DFT results

Compound, Space group, Functional, Remark, "E_mix (ref. BaBiBS₄ and SrBiBS₄, both C2/m) [meV atom⁻¹]"
Bi₂SrBaB₂S₈, Cm, DFT-PBEsol, doubtful: the cell and its end members may not have kept one structure, 1.417